We ran r2SCAN+rVV10 on triclinic RbAg2IBr6 (P1) and found that its mean atomic volume is 33 Å3/atom.